ferroelectric orthorhombic hafnium oxide, nearest-neighbor Ta_Hf–Sc_Hf pair, charge -1, spin 1/2, about C1 symmetry, nucleus: Hf with 7 O at 2.04 to 2.23 Å, 3.45 Å from the atom with the most spin / r2SCAN on HSE06 geometries (remark: hardly checked against measurements for such a metal; the electron may be partly the host's own; the isotropic part lacks core polarization) / isotropic ¹⁷⁷Hf hyperfine coupling a 17.8 MHz / axial ¹⁷⁷Hf hyperfine coupling b (A∥ = a + 2b) -0.40 MHz